DFT (r2SCAN) gives Ag2AuTlTiS4 in P-42m (remark: doubtful: the cell and its end members may not have kept one structure) an enthalpy of mixing ΔH_mix from the P-43m end members Ag3TlTiS4 and Au3TlTiS4 of -0.103 meV per atom.